Simulation summary

triclinic Na4WO5 in P-1 | DFT-r2SCAN | theoretical band gap 3.93 eV